Calculated properties

formula & space group & theory & polycrystalline shear modulus G [GPa] & isotropic modulus of elasticity E [GPa] & isotropic Poisson's ratio & elastic constant C$_{11}$ [GPa] & elastic constant C$_{12}$ [GPa] & elastic constant C$_{13}$ [GPa] & observed \\
\hline
gamma-CuI & F$\bar{4}$3m, no. 216 & r2SCAN & 15.8 & 42.2 & 0.339 & 55.9 & 37.7 & 37.7 & C11 45.1 GPa (sphalerite), C12 30.7 GPa (sphalerite) \\